crystal & symmetry & system & theory & remark & result \\
\hline
HfTiN2 & Pmmn & - & r2SCAN+SOC & - & theoretical band gap 0.00 eV \\
Ba2GeO4 & I4/mmm & +1% uniaxial strain along [001] & HSE06 & - & theoretical band gap 4.17 eV \\
BaZnBiH & P3m1 & - & HSE06 & - & crystal density 6.921 g/cm³; mean NN distance 2.234 Å; lattice parameter along the a axis 4.656 Å; c 5.273 Å; average first-shell bond length around the Zn site 1.718 Å \\
PdInSb & Fmmm & - & r2SCAN & - & lowest Γ-point phonon frequency excluding acoustic modes (imaginary reported as negative) 47.68 cm^-1 \\
AlInNb2O8 & Cm & - & LDA & - & orientationally averaged effective hole mass (harmonic average) 2.599 m₀ \\
Rb2BaSrSb2 & P-4m2 & - & PBEsol & - & effective mass of electrons 0.21 m₀ \\
Ta3Ir2In3 & P-62m & - & SevenNet-l3i5 (machine-learned potential) & doubtful: it relaxed to a cell whose proportions differ from the given one's by over 8% & mean atomic volume 18.6 Å³ per atom \\
PtNO2F6 & Cmmm & at 2 GPa & HISS & - & magnetic moment per atom 0.10 μB per atom \\